Formula, Symmetry, Theory, Remark, net spin moment [Bohr magnetons per atom]
Sc6As2S, #189, r2SCAN meta-GGA, the magnetic order is undecided, 0.00
Ca2Sn2O5Cl2, #139, r2SCAN+rVV10, -, 0.00
W4B3, #7, r2SCAN meta-GGA, -, 0.00
AlSbO4, #12, r2SCAN meta-GGA, -, 0.00
Zr6AlTe2, #189, DFT (PBEsol), -, 0.00
TbRu2Ge2, #139, r2SCAN meta-GGA, 4f moments left out, 0.00
NaYTe4, P4/nbm, r2SCANh, -, 0.00
GaV3O8, #11, HSE06 hybrid DFT, -, 0.00